Calculated properties

- Mg2TeS [P3m1], manganese dopant on a magnesium site, site 1b at 1/3 2/3 0.44: r²SCAN+rVV10 with HSE06 band edges number of unpaired electrons in the +1 charge state 4, number of unpaired electrons in the 0 charge state 5
- barium trimolybdate [P21/c], barium vacancy defect: r²SCAN with HSE06 band edges number of unpaired electrons in the +4 charge state 0.00, number of unpaired electrons in the +3 charge state 1, number of unpaired electrons in the +2 charge state 2, number of unpaired electrons in the -2 charge state 0.00
- SrBiO2Br [Cmcm], bismuth vacancy defect: r²SCAN with HSE06 band edges number of unpaired electrons in the +2 charge state 1, number of unpaired electrons in the +1 charge state 0.00, number of unpaired electrons in the 0 charge state 1, number of unpaired electrons in the -1 charge state 0.00, number of unpaired electrons in the -2 charge state 1, number of unpaired electrons in the -3 charge state 0.00
- Cd2ZnSe3 [Imm2], selenium antisite on the zinc site: r²SCAN+rVV10 with HSE06 band edges (remark: further charges may be stable) number of unpaired electrons in the +2 charge state 0.00, number of unpaired electrons in the +1 charge state 1, number of unpaired electrons in the 0 charge state 0.00, number of unpaired electrons in the -2 charge state 0.00
- AgHg2AlS4 [I-42m], Ni on Al's site: r²SCAN with HSE06 band edges (remark: further charges may be stable) number of unpaired electrons in the 0 charge state 3, number of unpaired electrons in the -1 charge state 2
- Ca4LaO(BO3)3 [Cm], Mg on La's site: r²SCAN with HSE06 band edges number of unpaired electrons in the +2 charge state 1, number of unpaired electrons in the +1 charge state 0.00, number of unpaired electrons in the 0 charge state 1, number of unpaired electrons in the -1 charge state 0.00
- TiO2-II [Pbcn], F on O's site: r²SCAN with HSE06 band edges (remark: further charges may be stable) number of unpaired electrons in the +1 charge state 0.00, number of unpaired electrons in the 0 charge state 1
- lanthanum selenite [Pnma], magnesium dopant on a lanthanum site: r²SCAN with HSE06 band edges (remark: further charges may be stable) number of unpaired electrons in the +1 charge state 0.00, number of unpaired electrons in the 0 charge state 1, number of unpaired electrons in the -1 charge state 0.00